DFT results

Within mBEEF, ordered KRbSe0.5Te0.5 (R3m, no. 160) is found to have a Rb4SeTe–K4SeTe mixing energy (R-3m endmembers as reference) of 9.086 meV atom⁻¹.